DFT results

AsGaGe2 (R3m) by DFT (r2SCAN) -> elastic shear modulus 51 GPa, E 123 GPa